Simulation summary

compound  space group  method  modulus of rigidity (G) [GPa]  Young's modulus E [GPa]
Ba12Br5F19  P-62m  r2SCAN  22  57
Ba16LaCu7NbTe7O48  #65  r2SCAN+U  62  158
Cu15Si4  #220  r2SCAN  63  168
Pd3B  #182  r2SCAN  49  135
Ta8NiPd  #123  r2SCAN  58  159
MnFeGe  P-3m1  r2SCAN  56  141
LuBi3O6  #1  r2SCAN+U  28  73
AgSi2P3  #9  r2SCAN  48  123